LDA predicts that a Ta-for-Hf substitution in HfZr$_3$C$_2$ in P-3m1, trigonal (25% Ta) has a density of electronic states g(E) within roughly 0.4 eV on either side of the Fermi level of 0.832 states/eV per atom. HSE12s gives Mo$_4$Cr$_3$ in I4/mmm, tetragonal a density of electronic states g(E) within roughly 0.4 eV on either side of the Fermi level of 0.510 states/eV per atom. SCAN+rVV10 predicts that a neutral Ar interstitial in SrPt3P in C2/m (30-atom cell) has a density of electronic states g(E) within roughly 0.4 eV on either side of the Fermi level of 0.314 states/eV per atom. r²SCAN+rVV10 gives Hf substituting for Sn in α-SnO in P4/nmm (1 in 16) a density of electronic states g(E) within roughly 0.4 eV on either side of the Fermi level of 0.115 states/eV per atom. r2SCAN gives Mg$_2$PdAu$_4$Zn in P4/mmm, tetragonal a density of electronic states g(E) within roughly 0.4 eV on either side of the Fermi level of 0.287 states/eV per atom. HSEsol gives a neutral Pt vacancy (site 4 of 4) in Pt$_8$PdAl$_2$ in P-1, triclinic (33-atom cell) a density of electronic states g(E) within roughly 0.4 eV on either side of the Fermi level of 0.506 states/eV per atom. r²SCAN+SOC gives MgZr$_2$Sn in I4/mmm, tetragonal a density of electronic states g(E) within roughly 0.4 eV on either side of the Fermi level of 0.617 states/eV per atom. PBEsol gives a Li-for-Ni substitution (site 2 of 3) in Mn$_2$IrNi$_3$Ga$_2$ in P-4m2, tetragonal (1 in 12) a density of electronic states g(E) within roughly 0.4 eV on either side of the Fermi level of 0.567 states/eV per atom, a spin polarization near E$_F$ of 16.00 %, a total spin moment m$_s$ of the cell of 31.15 μ_B and a largest local magnetic moment (spin contribution) of 3.288 μ_B.